First-principles data

c-[C(CH(CH₃)₂)CHCHC(CH₃)(O)CHCH] adsorbed on Ru(101̄5)
functional: rev-vdW-DF2
q_ads (Bader): -0.93 e
work function shift on adsorption at 1 adsorbate per 1.69 nm²: -0.63 eV
highest harmonic wavenumber of the adsorbate: 3014 cm^-1